DFT results

## monoclinic Tl$_2$InSe$_3$ in C2/c, No. 15
r²SCAN+rVV10 results
unscreened plasma energy of free electrons: 3.00 eV
least unscreened plasma energy over polarisations: 1.41 eV
lowest plasmon: 13.81 eV
sunlight absorbed by an opaque piece: 60 %
daylight through a 10 nm film: 41 %
width of hyperbolic range: 0.43 eV

## NbAu8 in I4/mmm
DFT-r2SCAN results
unscreened plasma energy of free electrons: 5.42 eV
least unscreened plasma energy over polarisations: 4.89 eV
plasmonic quality −ε1/ε2 at 633 nm: 0.63
sunlight absorbed by an opaque piece: 32 %
daylight through a 10 nm film: 29 %
width of hyperbolic range: 0.00 eV

## tetragonal Y$_2$ZnIn in P4/mmm, No. 123
DFT-r2SCAN results
unscreened plasma energy of free electrons: 3.62 eV
least unscreened plasma energy over polarisations: 3.36 eV
lowest plasmon: 12.64 eV
plasmonic quality −ε1/ε2 at 633 nm: 0.00
sunlight absorbed by an opaque piece: 45 %
daylight through a 10 nm film: 21 %

## Mg2Si in Pnma
DFT-r2SCAN results
unscreened plasma energy of free electrons: 2.24 eV
least unscreened plasma energy over polarisations: 1.89 eV
lowest plasmon: 13.92 eV
sunlight absorbed by an opaque piece: 47 %
daylight through a 10 nm film: 13 %
width of hyperbolic range: 0.00 eV

## V2Rh9Pt in P4/mmm
DFT-r2SCAN results
unscreened plasma energy of free electrons: 4.80 eV
least unscreened plasma energy over polarisations: 4.01 eV
lowest plasmon: 9.31 eV
plasmonic quality −ε1/ε2 at 633 nm: 0.59
sunlight absorbed by an opaque piece: 23 %
daylight through a 10 nm film: 8 %

## tetragonal CaYZn$_2$ in P4/mmm, No. 123
DFT-r2SCAN results
unscreened plasma energy of free electrons: 4.17 eV
least unscreened plasma energy over polarisations: 3.57 eV
lowest plasmon: 12.33 eV
sunlight absorbed by an opaque piece: 41 %
daylight through a 10 nm film: 33 %
width of hyperbolic range: 0.00 eV

## HfPtAu in I4mm
DFT-r2SCAN results
unscreened plasma energy of free electrons: 4.68 eV
least unscreened plasma energy over polarisations: 4.14 eV
lowest plasmon: 11.68 eV
interband onset: 0.74 eV
sunlight absorbed by an opaque piece: 56 %
daylight through a 10 nm film: 37 %

## hexagonal Ti$_6$AlP$_2$ in P-62m, No. 189
DFT-r2SCAN results
unscreened plasma energy of free electrons: 2.27 eV
least unscreened plasma energy over polarisations: 1.83 eV
lowest plasmon: 18.91 eV
plasmonic quality −ε1/ε2 at 633 nm: 0.29
sunlight absorbed by an opaque piece: 43 %
daylight through a 10 nm film: 31 %

## tetragonal Ti$_2$NiIr$_9$ in P4/mmm, No. 123
DFT-r2SCAN results
unscreened plasma energy of free electrons: 4.81 eV
least unscreened plasma energy over polarisations: 3.80 eV
plasmonic quality −ε1/ε2 at 633 nm: 0.05
sunlight absorbed by an opaque piece: 30 %
daylight through a 10 nm film: 10 %
width of hyperbolic range: 0.00 eV

## tetragonal Sr$_2$Pd$_3$AuAs$_4$ in P-4m2, No. 115
DFT-r2SCAN results
unscreened plasma energy of free electrons: 4.01 eV
least unscreened plasma energy over polarisations: 3.07 eV
lowest plasmon: 13.57 eV
plasmonic quality −ε1/ε2 at 633 nm: 0.64
sunlight absorbed by an opaque piece: 41 %
daylight through a 10 nm film: 49 %

## La3Ni7Zn2 in R-3m
DFT-r2SCAN results
unscreened plasma energy of free electrons: 3.14 eV
least unscreened plasma energy over polarisations: 2.44 eV
lowest plasmon: 11.92 eV
plasmonic quality −ε1/ε2 at 633 nm: 0.20
sunlight absorbed by an opaque piece: 39 %
daylight through a 10 nm film: 23 %

## YGa6Al in P4/mmm
DFT-r2SCAN results
unscreened plasma energy of free electrons: 6.54 eV
least unscreened plasma energy over polarisations: 6.35 eV
lowest plasmon: 14.09 eV
plasmonic quality −ε1/ε2 at 633 nm: 1.1
sunlight absorbed by an opaque piece: 19 %
daylight through a 10 nm film: 9 %

## ScZr2Ir3 in P4/mmm
DFT-r2SCAN results
unscreened plasma energy of free electrons: 6.18 eV
least unscreened plasma energy over polarisations: 4.05 eV
lowest plasmon: 11.66 eV
plasmonic quality −ε1/ε2 at 633 nm: 0.31
sunlight absorbed by an opaque piece: 39 %
daylight through a 10 nm film: 37 %

## hexagonal MoNi$_5$ in P-62m, No. 189
DFT-r2SCAN results
unscreened plasma energy of free electrons: 3.19 eV
least unscreened plasma energy over polarisations: 3.08 eV
sunlight absorbed by an opaque piece: 34 %
daylight through a 10 nm film: 11 %
width of hyperbolic range: 0.00 eV
mean interband ε2 from 800 to 2500 nm: 64

## rhombohedral Y$_8$Si$_3$Te$_4$Se in R-3m, No. 166
r²SCAN+rVV10 results
unscreened plasma energy of free electrons: 3.27 eV
least unscreened plasma energy over polarisations: 2.91 eV
lowest plasmon: 0.91 eV
width of clear window above plasmon: 0.00 eV
sunlight absorbed by an opaque piece: 62 %
daylight through a 10 nm film: 43 %

## monoclinic Rh$_6$Ir$_2$Pt in C2/m, No. 12
DFT-r2SCAN results
unscreened plasma energy of free electrons: 7.66 eV
least unscreened plasma energy over polarisations: 7.49 eV
lowest plasmon: 8.82 eV
plasmonic quality −ε1/ε2 at 633 nm: 1.1
sunlight absorbed by an opaque piece: 17 %
daylight through a 10 nm film: 10 %

## CaMnNiP2 in I-4m2, No. 119
DFT-r2SCAN results
unscreened plasma energy of free electrons: 3.48 eV
least unscreened plasma energy over polarisations: 3.16 eV
lowest plasmon: 17.23 eV
sunlight absorbed by an opaque piece: 54 %
daylight through a 10 nm film: 36 %
width of hyperbolic range: 0.00 eV

## tetragonal ordered LaIn$_{0.75}$Ga$_{0.25}$ in P4/mmm, No. 123
DFT-r2SCAN results
unscreened plasma energy of free electrons: 3.07 eV
least unscreened plasma energy over polarisations: 2.74 eV
lowest plasmon: 11.75 eV
plasmonic quality −ε1/ε2 at 633 nm: 0.12
sunlight absorbed by an opaque piece: 38 %
daylight through a 10 nm film: 20 %

## rhombohedral SrCa$_2$Pt$_9$ in R-3m, No. 166
DFT-r2SCAN results
unscreened plasma energy of free electrons: 3.60 eV
least unscreened plasma energy over polarisations: 2.32 eV
plasmonic quality −ε1/ε2 at 633 nm: 0.39
sunlight absorbed by an opaque piece: 35 %
daylight through a 10 nm film: 21 %
width of hyperbolic range: 0.00 eV

## tetragonal Ca$_2$ScPt$_7$Ge$_3$ in I-4m2, No. 119
DFT-r2SCAN results
unscreened plasma energy of free electrons: 2.96 eV
least unscreened plasma energy over polarisations: 1.43 eV
lowest plasmon: 13.71 eV
plasmonic quality −ε1/ε2 at 633 nm: 0.06
sunlight absorbed by an opaque piece: 42 %
daylight through a 10 nm film: 21 %

## BaMg2Ga4Al in R-3m
DFT-r2SCAN results
unscreened plasma energy of free electrons: 5.33 eV
least unscreened plasma energy over polarisations: 2.50 eV
lowest plasmon: 11.66 eV
plasmonic quality −ε1/ε2 at 633 nm: 0.58
sunlight absorbed by an opaque piece: 26 %
daylight through a 10 nm film: 17 %

## La4InN in Cmcm
DFT-r2SCAN results
unscreened plasma energy of free electrons: 2.62 eV
least unscreened plasma energy over polarisations: 1.89 eV
lowest plasmon: 10.90 eV
plasmonic quality −ε1/ε2 at 633 nm: 0.22
sunlight absorbed by an opaque piece: 43 %
daylight through a 10 nm film: 29 %

## TiPtAuAl in F-43m
DFT-r2SCAN results
unscreened plasma energy of free electrons: 4.54 eV
lowest plasmon: 13.02 eV
sunlight absorbed by an opaque piece: 47 %
daylight through a 10 nm film: 32 %
mean interband ε2 from 800 to 2500 nm: 32

## Mg2Pt9Sb in P4/mmm
DFT-r2SCAN results
unscreened plasma energy of free electrons: 3.85 eV
least unscreened plasma energy over polarisations: 2.89 eV
lowest plasmon: 19.28 eV
sunlight absorbed by an opaque piece: 38 %
daylight through a 10 nm film: 13 %
width of hyperbolic range: 0.00 eV